DFT results

Task: estimate the LAK on r2SCAN geometries result for an In atom (neighbours O at 2.08, 2.12, 2.21, 2.24, 2.28 and 2.31 Å; nearest metal In at 3.17 Å; 5.89 Å from the defect) at an O vacancy holding one H (charge 0; as H on metal; the missing O was bonded to 1 In, 1 Ga and 2 Zn; nearest metals Ga at 1.8 Å, Zn at 2.1 Å, In at 2.4 Å, Zn at 2.6 Å and Ga at 2.6 Å) in amorphous InGaZnO4 cooled from the melt at 270 K/ps (remark: not checked against measurements; a learned potential made the glass; the isotropic part lacks core polarization; this form is never the stable one in HSE06).
Answer: isotropic hyperfine constant A_iso of ¹¹⁵In 43.8 MHz, principal ¹¹⁵In hyperfine coupling constant of least magnitude 42.0 MHz, ¹¹⁵In A-tensor principal value (middle by absolute value) 42.4 MHz and ¹¹⁵In hyperfine coupling tensor principal component (largest in magnitude) 47.0 MHz

Task: estimate the r2SCAN+rVV10 result for H2O adsorbed on a full inhibitor layer of (dimethylamino)trimethylsilane (bound by SiMe3(NMe2) + H* → SiC3H9* + C2H7N; 2.8 per nm²) on a-SiO2 with an OH site density of 4.1 sites/nm² (supercell area of 1.45 nm²) (remark: one patch of a glass that a learned potential made; the slab has a lower form).
Answer: shortest oxygen–hydrogen distance, from the molecule to the surface 1.80 Å, shortest hydrogen–oxygen distance, from the molecule to the surface 1.96 Å and net charge of the adsorbed molecule by Bader charge analysis 0.01 e